Calculated properties

Formula, Symmetry, Case, Method, Remark, Result
Zr₃AlN, Cmcm, (130) facet, RPBE, -, adsorption energy of O by RPBE -2.747 eV
CaAl₂Si₂, P3̄m1, (101̄1) facet, r²SCAN, -, surface energy 0.69 J/m2
orthorhombic lanthanum titanium trioxide, -, (001) facet, r²SCAN+U, with the H2O split, adsorption energy of H2O on a metal or metalloid ion -1.95 eV; adsorption energy of CO on a metal or metalloid ion less that of H2O 0.69 eV
LiCoN, Pnma, (100) surface, RPBE, -, adsorption energy of H by RPBE 0.00 eV